BiSbTe3 (P2/m), Pd on Sb's site, an ordered alloy by r²SCAN+rVV10 with HSE06 band edges (remark: this method missed its lab check) → q_max (stable charge states) 0.00 e
monoclinic As2Te3, substitutional barium on the arsenic site, Wyckoff position 4i, 3-fold coordinated by Te, average bond length 2.67 Å by HSE06 (remark: a lower state may be missing; a charge may not be stable; a further charge may be stable; this method missed its lab check) → q_max (stable charge states) 1 e, minimum stable charge q_min -1 e
indium aluminum arsenide InAl3As4 (P-43m), interstitial iron, ordered alloy by DD-RSH-CAM (remark: a lower state may be missing; this method missed its lab check) → q_max (stable charge states) 2 e, minimum stable charge q_min 0.00 e
magnesium zinc selenide MgZn3Se4 (P-43m), substitutional germanium on the zinc site, ordered alloy by DD-RSH-CAM → q_max (stable charge states) 2 e, minimum stable charge q_min 0.00 e
paraguanajuatite (Bi2Se3), interstitial nickel by HSE06 (remark: a lower state may be missing; a further charge may be stable; this method missed its lab check) → q_max (stable charge states) 2 e, minimum stable charge q_min 0.00 e
trigonal YOF, substitutional chromium on the yttrium site by r²SCAN with HSE06 band edges (remark: the carriers may be the host's own; a charge may not be stable; this method missed its lab check) → q_max (stable charge states) 3 e
CdI2-type HfS2, interstitial nitrogen by HSE06 (remark: a lower state may be missing; this method missed its lab check) → q_max (stable charge states) 1 e, minimum stable charge q_min -1 e
α-Bi2Te3, substitutional boron on the tellurium site, at the 6c lattice site, which has 3 bismuth and 2 tellurium atoms as neighbours (mean distance 3.36 Å) by DD-RSH-CAM (remark: a charge may not be stable; a further charge may be stable; this method missed its lab check) → q_max (stable charge states) 5 e
Al8SbAs7 (F-43m), interstitial Si, an ordered alloy by HSE06 (remark: a lower state may be missing; a further charge may be stable; this method missed its lab check) → q_max (stable charge states) 2 e, minimum stable charge q_min 0.00 e
rhombohedral BaTiO3, substitutional palladium on the titanium site by r²SCAN with HSE06 band edges (remark: a further charge may be stable) → q_max (stable charge states) 1 e
substitutional Ga at the B site with an adjacent H adatom in a freestanding h-BN monolayer by dielectric-dependent range-separated hybrid r²SCAN → upper end of the range of stable charges 1 e, most negative thermodynamically stable charge -1 e
gallium aluminum arsenide Ga7AlAs8 (F-43m), substitutional iron on the aluminum site, ordered alloy by DD-RSH-CAM (remark: this method missed its lab check) → q_max (stable charge states) 0.00 e, minimum stable charge q_min -1 e
diamond cubic Si, sodium substitutional by HSE06 (remark: a charge may not be stable) → q_max (stable charge states) 2 e
ferroelectric LiNbO3 (R3c), Ag on Li's site by r²SCAN with HSE06 band edges (remark: a further charge may be stable) → q_max (stable charge states) 4 e, minimum stable charge q_min 0.00 e